First-principles data

At the rVV10 level, a substitutional Bi impurity at the Se site (site 2 of 2) in SeO$_{2}$ in Pmc2$_{1}$ (on 1 of 8 sublattice sites) shows a substitution energy E$_{sub}$ of -0.2 eV.